Q: What does rev-vdW-DF2 give for the dissociation of adsorbed BH₃ into adsorbed BH₂ and H on Co(0001) (remark: this method missed its lab check)?
A: The activation barrier from the adsorbed reactant is 0.33 eV and the energy of the transition state relative to the gas-phase reactant is -2.01 eV.

Task: estimate the RPBE//rev-vdW-DF2 result for the reaction Ru(dmpd)* → Ru(CH3C(CH)CHC(CH2)CH3)* + H* on Ru(10-15) (dmpd: 2,4-dimethylpentadienyl).
Answer: activation barrier from the adsorbed reactant 1.14 eV

Q: What does optB88-vdW//rev-vdW-DF2 give for SiI₃CH₂CHCH₂* → SiI₂CH₂CHCH₂* + I* on the Si-terminated NiSi₂(111) surface (remark: the same calculation in rev-vdW-DF2 missed its lab check)?
A: The activation barrier from the adsorbed reactant is 0.57 eV and the energy of the transition state relative to the gas-phase reactant is -0.85 eV.

Task: estimate the RPBE//rev-vdW-DF2 result for MoF₆(ads) → MoF₅(ads) + F(ads) on Mo(110) at a NH precoverage of 10.7 nm⁻² (slab area 1.12 × 10⁻¹⁴ cm² per cell) (remark: DFT didn't follow the whole path).
Answer: activation barrier from the adsorbed reactant 1.75 eV

Q: What does RPBE//rev-vdW-DF2 give for the reaction Co(CO)3(NO)* → Co(CO)3* + NO* on Co/Si-terminated CoSi(100) precovered with 6.8 Cl per nm² (1.17 nm² cell) (remark: the surface itself rearranges; a bond is so stretched that an adsorbate may be little more than its pieces; the layer rearranges into a higher form than its reference, and a lower one may exist; the reactant is unbound in this method, so this means little)?
A: The activation barrier from the adsorbed reactant is 1.15 eV.

Q: What does RPBE//rev-vdW-DF2 give for the reaction SiFI2* → SiI2* + F* on Si-terminated C54-TiSi2(111)?
A: The activation barrier from the adsorbed reactant is 0.51 eV.

Q: What does rev-vdW-DF2 give for the dissociation of SiIN(C(CH₃)(NCH₃))(CH₃)* into SiN(C(CH₃)(NCH₃))(CH₃)* and I* on Ni-terminated δ-Ni₂Si(100) (cell axes b < a < c) (remark: this method missed its lab check; an adsorbate has partly split)?
A: The activation barrier from the adsorbed reactant is 0.05 eV.

Task: estimate the r2SCAN+rVV10//rev-vdW-DF2 result for the reaction HF* → F* + H* on Ni/Si-terminated NiSi(010) (axes b < a < c) (remark: the same calculation in rev-vdW-DF2 missed its lab check; the saddle is mainly another motion than the bond's breaking).
Answer: activation barrier from the adsorbed reactant 0.05 eV and energy of the transition state relative to the gas-phase reactant -0.23 eV

Q: What does r2SCAN+rVV10//rev-vdW-DF2 give for the reaction Sc(CH3NC(CH3)NCH2)(Me-amd)2* → Sc(Me-amd)2* + CH3NC(CH3)NCH2* on Sc/Si-terminated ScSi(010) (axes c < a < b) (Me-amd: N,N'-dimethylacetamidinate) (remark: the same calculation in rev-vdW-DF2 missed its lab check; the program warned about an electronic state)?
A: The activation barrier from the adsorbed reactant is 0.84 eV.

Task: estimate the optB88-vdW//rev-vdW-DF2 result for the dissociation of adsorbed SiHI into adsorbed SiI and H on Cu(111) (remark: the same calculation in rev-vdW-DF2 missed its lab check).
Answer: activation barrier from the adsorbed reactant 0.46 eV

Q: What does r2SCAN+rVV10//rev-vdW-DF2 give for the reaction CH3NH* → CH2NH* + H* on Al-terminated RuAl(100) (remark: the same calculation in rev-vdW-DF2 missed its lab check)?
A: The activation barrier from the adsorbed reactant is 1.46 eV.

Q: What does optB88-vdW//rev-vdW-DF2 give for the Al(C₂H₅)F₂* → Al(C₂H₅)F* + F* step on the Al-terminated γ-TiAl(110) slab (remark: the same calculation in rev-vdW-DF2 missed its lab check)?
A: The activation barrier from the adsorbed reactant is 0.61 eV and the energy of the transition state relative to the gas-phase reactant is -1.40 eV.